Simulation summary

Compound & Space group & Case & Method & Lowest zone-center optical phonon frequency (negative if imaginary) [cm-1] \\
\hline
orthorhombic ScNbO4 & Cmc21, #36 & ε_biax = +1.6% in the (001) plane & DFT (PBEsol) & -52.40 \\